First-principles data

formula & case & theory & remark & final-state energy with products adsorbed, relative to reactants at infinite separation [eV] \\
\hline
non-crystalline Al$_2$O$_3$ with 7.2 surface OH groups per square nanometer & reaction [C8H17S]* + Mo(CO)6 → [C8H17S]Mo(CO)5* + CO at a full inhibitor layer of 1-octanethiol (bound by OctSH + OH* → C8H17S* + H2O; 4.5 per nm²), 1.11 nm² cell & r²SCAN+rVV10 & not checked against measurements; one patch of a glass that a learned potential made; the slab has a lower form & 1.98 \\